Task: estimate the PBE0-D4//rev-vdW-DF2 result for the sublimation 1/2 Fe2(C9H20N3)2(hmds)2(s) → FeC15H38N4Si2(g) (C9H20N3 has SMILES CCN(CC)C(=[N-])N(CC)CC) (molecular crystal, sp. gr. P$\bar{1}$, Z(primitive) = 2) (remark: the same calculation in rev-vdW-DF2 missed its lab check on differences between like compounds; the crystal's bond lengths may be wrong, to judge by measurements).
Answer: electronic sublimation energy (no vibrational corrections) 216.8 kJ/mol and ΔH$_{subl}$ at 298 K (est., static energy less 2RT) 211.8 kJ/mol

Q: What does r2SCAN+rVV10//rev-vdW-DF2 give for solid Fe(C5H4F)2 (C5H4F has SMILES Fc1cc[cH-]c1) (molecular crystal, sp. gr. P21/c, Z(primitive) = 4) (remark: the same calculation in rev-vdW-DF2 missed its lab check on differences between like compounds)?
A: The electronic sublimation energy (no vibrational corrections) is 99.1 kJ/mol and the sublimation enthalpy ΔH$_{sub}$ at 298 K is 93.2 kJ/mol.